Simulation summary

r2SCAN predicts that ordered Zr1.5Ti0.5O3Se (Pm) (under 6 GPa pressure) has a calculated band gap of 1.13 eV.
r2SCAN predicts that Ni3Mn3AsP2 (P-6) (remark: not the ground state) has a N(E) within ~0.2 eV of EF of 0.578 states/eV per atom, a DOS spin polarization near EF of -18.51 % and a highest spin magnetic moment among all atomic sites of 3.286 Bohr magnetons.
PBEsol gives PdRu (P4/mmm) a N(E) within ~0.2 eV of EF of 1.477 states/eV per atom, an average band velocity magnitude at EF of 4.110 10⁵ m/s, a Hill shear modulus of 127.6 GPa, a polycrystalline Young's modulus (Hill) of 331.0 GPa, an elastic modulus C11 of 432.2 GPa and an elastic modulus C12 of 182.8 GPa.
LDA predicts that yttrium orthotantalate (P-4m2) (remark: doubtful) has an electron band mass of 0.62 mₑ.
WC gives ordered Mg0.75Zn0.25S0.75Se0.25 (Pmm2) ((001) in-plane biaxial strain of -1%) an elastic strain energy of 0.762 meV atom⁻¹ and a direction-averaged in-plane stress σip (positive for tension) of -0.539 GPa.
PBE gives NbTaS5 (Pmm2) a mass density of 4.498 g/cm^3, a mean NN distance of 2.353 Å, an a-axis length of 4.698 Å, a unit-cell parameter b of 8.978 Å, a c-axis lattice parameter of 7.601 Å and an average first-shell bond length around the S site of 2.431 Å.
PBE+U gives cubic SrTiO3 (Pm-3m) (remark: doubtful) a hole eff. mass (directional harmonic avg.) of 1.133 mₑ.
r2SCAN gives Cd3ZnS2Se2 (Pm) (+1.5% uniaxial strain along [010]) an electron band mass of 0.13 mₑ.
rev-vdW-DF2 predicts that Pb3GeO4 (Cm) (under 3 GPa pressure) has a calculated minimum direct energy gap of 1.494 eV.
PBE predicts that Ga3In3P4As2 (Cm) has an average volume per atom of 24.6 A^3/atom.
PBE predicts that TlZnScC2 (P-4m2) (under 5 GPa pressure) has an a-axis length of 3.840 Å, a c-axis lattice parameter of 5.445 Å, a mass density of 7.006 g/cm^3, a mean NN distance of 2.264 Å, a distance from carbon to the closest atom in its first coordination shell of 2.196 Å and a longest C bond length in the first coordination shell of 2.196 Å.
r2SCAN+D3(BJ) gives ordered NbW0.5Mo0.5Se4 (Pmm2) ((010) in-plane biaxial strain of -0.5%) a longest Se bond length in the first coordination shell of 2.599 Å.